First-principles data

| crystal | case | theory | remark | result |
|---|---|---|---|---|
| a-Si3N4 with an areal density of 4.3 per nm² for NH2 and 4.3 per nm² for NH | reaction EtOH → OEt* + H* (by O-H scission, opening one of the surface's Si-N bonds; EtOH = ethanol), 1.16 nm² cell | r2SCAN+rVV10 | one patch of a glass that a learned potential made; the slab has a lower form | H-N distance at the transition state (a bond that the reaction forms) 1.02 Å; O-Si distance at the transition state (a bond that the reaction forms) 2.41 Å; O-H distance at the transition state (a bond that the reaction breaks) 1.87 Å; N-Si distance at the transition state (a bond that the reaction breaks) 1.90 Å; lower bound on the transition state's imaginary frequency 167 cm-1; zero-point correction to the transition-state energy (relative to the separated reactants) 0.02 eV |
| methylated a-SiO2 (SiOCH model) with 2.8 Si-CH3 and 1.4 OH per nm² | reaction O-H* + SiMe2(tBu)(NMe2) → O-SiMe2(tBu)* + HNMe2 (SiMe2(tBu)(NMe2) = (tert-butyl)(dimethylamino)dimethylsilane), 1.45 nm² cell | r2SCAN+rVV10 | one patch of a glass that a learned potential made; the slab may have a lower form | H-N distance at the transition state (a bond that the reaction forms) 1.03 Å; Si-O distance at the transition state (a bond that the reaction forms) 2.34 Å; O-H distance at the transition state (a bond that the reaction breaks) 1.77 Å; Si-N distance at the transition state (a bond that the reaction breaks) 1.92 Å; lower bound on the transition state's imaginary frequency 82 cm-1; zero-point correction to the transition-state energy (relative to the separated reactants) 0.16 eV |
| clean (100) surface of TiN | reaction Hacac → acac* + H* (by O-H scission, with the H going to the surface's N; Hacac = acetylacetone (enol)), 1.16 nm² cell | r2SCAN+rVV10 | a structure isn't fully relaxed | H-N distance at the transition state (a bond that the reaction forms) 1.37 Å; O-H distance at the transition state (a bond that the reaction breaks) 1.14 Å; lower bound on the transition state's imaginary frequency 891 cm-1; zero-point correction to the transition-state energy (relative to the separated reactants) -0.13 eV |